Within OFR2, neutral Al on the Ni site (AlNi) (site 2 of 3) in CoPtNi₃Al₃ [Pm] (pure-element reservoirs, 24-atom supercell) (remark: doubtful: it includes the strain energy of another functional's geometry) is found to have an E_f of 0.16 eV. The (11-20) surface of VMo3Ga2C2 [P3m1] (6.0 Å film) was studied in HSE06, where its work function Φ equals 3.83 eV. Within HSE06, the (0001) Mg₄In₃ surface [P6₃/m] (13.2-Å-thick slab) (remark: doubtful) is found to have a D(E) averaged from about 0.2 eV below to about 0.2 eV above E_F of 0.273 states/eV per atom. the (100) Mg₂ScZn surface [I4/mmm] (4.5-Å-thick slab) was studied in r2SCAN+D3(BJ) (remark: doubtful: it includes the strain energy of another functional's geometry), where its surface energy per unit area equals 1.24 J m⁻². YIr₅ [P6/mmm] was studied in r²SCAN, where its D(E) averaged from about 0.4 eV below to about 0.4 eV above E_F equals 1.177 states/eV per atom. A Br-for-Cl substitution (BrCl) in Rb₂NbCl₆ [Fm-3m] (substitution level 1/24) was studied in r²SCAN, where its D(E) averaged from about 0.4 eV below to about 0.4 eV above E_F equals 0.807 states/eV per atom. TaWRu₆ [P4/mmm] was studied in r²SCAN, where its D(E) averaged from about 0.4 eV below to about 0.4 eV above E_F equals 0.977 states/eV per atom. A Sr-for-La substitution (SrLa) in Ba₂LaTaO₆ [C2/m] (substitution level 1/4) was studied in RS-DDH, where its cell spin magnetic moment equals 1 μ_B and its maximum local spin moment equals 0.117 μ_B. A Sb-for-Cd substitution (SbCd) (site 2 of 2) in Cd₂HgZn₃Se₆ [P3m1] (12.5% Sb doping) was studied in mBEEF (remark: doubtful: the moment doesn't fit the electron count, so bands are partly filled on this k-mesh), where its cell spin magnetic moment equals 0.778 μ_B and its maximum local spin moment equals 0.190 μ_B. Within HISS, HfCo₂B₂ [I4/mmm] is found to have a D(E) averaged from about 0.4 eV below to about 0.4 eV above E_F of 0.216 states/eV per atom. Neutral Ta on the Ti site (TaTi) (site 2 of 3) in Ti₅TaC₅ [P-1] (periodic cell with 33 atoms) was studied in SCAN+rVV10 (remark: doubtful: the average over energy may be far from the value at the Fermi level itself, and can even change the other way), where its D(E) averaged from about 0.4 eV below to about 0.4 eV above E_F equals 0.346 states/eV per atom. rutile germanium dioxide [P4₂/mnm] was studied in r2SCAN0, where its computed largest energy gap near the Fermi level equals 5.437 eV and its computed E_LUMO − E_HOMO equals 5.437 eV. As measured, it has a band gap of 4.68 eV (rutile). Within HSE06, Y₃RhIn₂Al₃ [P-62m] is found to have a computed band gap of 0.00 eV. Within HSE06, Ti2Nb3N5 [I4/mmm] is found to have a D(E) averaged from about 0.2 eV below to about 0.2 eV above E_F of 0.348 states/eV per atom. A Pt-for-Ni substitution (PtNi) in Rh₇Ni₂ [P-31m] (substitution level 1/6) was studied in HSE06, where its D(E) averaged from about 0.4 eV below to about 0.4 eV above E_F equals 0.752 states/eV per atom, its degree of spin polarisation around E_F equals 5.47 % and its maximum local spin moment equals 1.378 μ_B. Within PBEsol, the (110) surface of antifluorite Rb2O [Fm-3m] (19.0 Å film) is found to have a computed band gap of 1.00 eV. FrRb3Se2 [P-4m2] was studied in HSE06, where its computed largest energy gap near the Fermi level equals 2.344 eV and its computed E_LUMO − E_HOMO equals 2.344 eV. Within LDA, the (010) CaNi₂In₂ surface [C2/m] (11.9-Å-thick slab) (remark: doubtful: it includes the strain energy of another functional's geometry) is found to have a surface energy per unit area of 1.21 J m⁻². Within N12, the (100) Cs₂SnCl₄Br₂ surface [I4/mmm] (7.5-Å-thick slab) (remark: doubtful: it includes the strain energy of another functional's geometry) is found to have a surface energy per unit area of 0.04 J m⁻². A neutral P-site vacancy (VP) (next to 3 Al and 1 Ga) in GaAl₂P₃ [P3m1] (periodic cell with 24 atoms) was studied in r²SCAN (remark: doubtful: the moment doesn't fit the electron count, so bands are partly filled on this k-mesh), where its cell spin magnetic moment equals 0.888 μ_B and its maximum local spin moment equals 0.065 μ_B. Within HSE06, the (010) Sr₃Pd₂Sn₃ surface [C2/m] (11.7-Å-thick slab) is found to have a computed band gap of 0.00 eV. A Sb-for-Sn substitution (SbSn) (site 1 of 2) in Au₃In₄Sn₂ [P3m1] (substitution level 1/8) was studied in r²SCAN, where its a-axis length equals 4.714 Å, its c lattice constant equals 11.36 Å, its average nearest-neighbor distance at the 4-coordinate dopant site equals 2.880 Å and its volumetric strain based on volume per atom equals 0.195 %. Within r²SCAN, HfCr₂Al₅ [C2/m] is found to have an a-axis length of 5.495 Å, a b of 5.707 Å and a c lattice constant of 8.142 Å. CaIr2O6 [P-31m] was studied in MACE-MPA-0 (machine-learned potential), where its G_VRH equals 31.22 GPa, its E_Hill equals 83.91 GPa, its stiffness matrix element C11 equals 167.1 GPa, its stiffness matrix element C12 equals 97.86 GPa, its stiffness matrix element C13 equals 59.77 GPa and its stiffness matrix element C33 equals 94.29 GPa.